Computed values

When monoclinic Mg3NiSi4O12 (#5) is calculated with r2SCAN meta-GGA, the largest spin moment on one atom is 1.720 μB.
When monoclinic FeNiO2 (#12) (-2.25% strain applied along the [010] axis) is calculated with DFT (PBEsol), the largest spin moment on one atom is 3.285 μB, the energy relative to the unstrained cell is 1.733 meV/atom and the uniaxial stress, positive in tension is -3.103 GPa.
When hexagonal VMoSe4 (#187) is calculated with DFT-LDA, the largest spin moment on one atom is 0.886 μB.
When rhombohedral ReAg2Cl6 (#148) is calculated with rVV10 (remark: not the ground state), the largest spin moment on one atom is 1.741 μB.